Simulation summary

formula, symmetry, theory, result
cubic SiB₄CO₆, F4̄3m, r2SCAN, density ρ 3.35 g/cc; energy above the lowest-energy combination of other phases 48 meV/atom; cohesive energy 6.65 eV/atom
ThMnFe, Imma, r2SCAN, density ρ 10.31 g/cc; energy above the lowest-energy combination of other phases 70 meV/atom; cohesive energy 4.56 eV/atom; N(E_F) 0.78 per eV per atom
rhombohedral CsYZn₃Te₅, R3m, r2SCAN, density ρ 5.33 g/cc; energy above the lowest-energy combination of other phases 41 meV/atom; cohesive energy 3.03 eV/atom
rhombohedral RbK(NO₃)₂, R3m, r2SCAN, density ρ 2.53 g/cc; energy above the lowest-energy combination of other phases 5 meV/atom
monoclinic CuBF₅, P2₁, r2SCAN, density ρ 2.89 g/cc; cohesive energy 4.54 eV/atom
hexagonal NaC₈, P6/mmm, r2SCAN+rVV10, density ρ 2.10 g/cc; energy above the lowest-energy combination of other phases 13 meV/atom; cohesive energy 6.97 eV/atom; N(E_F) 0.19 per eV per atom
hexagonal UOs₃B₂, P6/mmm, r2SCAN, density ρ 17.45 g/cc; energy above the lowest-energy combination of other phases -39 meV/atom; cohesive energy 7.44 eV/atom; N(E_F) 0.40 per eV per atom
orthorhombic LaSbF₈, Cccm, PBEsol, density ρ 3.36 g/cc
K2EuNbO4S, P4/nmm, r2SCAN, density ρ 3.91 g/cc; energy above the lowest-energy combination of other phases 52 meV/atom; cohesive energy 5.23 eV/atom
hexagonal V₄SeS₃, P6₃/mmc, r2SCAN, density ρ 4.77 g/cc; energy above the lowest-energy combination of other phases 28 meV/atom; cohesive energy 4.99 eV/atom
InTaCl6, C2/c, r2SCAN+rVV10, density ρ 4.09 g/cc; energy above the lowest-energy combination of other phases 9 meV/atom; cohesive energy 3.89 eV/atom
hexagonal YZrFe₈B₂, P6/mmm, r2SCAN, density ρ 7.06 g/cc; energy above the lowest-energy combination of other phases 100 meV/atom; cohesive energy 5.13 eV/atom; N(E_F) 0.52 per eV per atom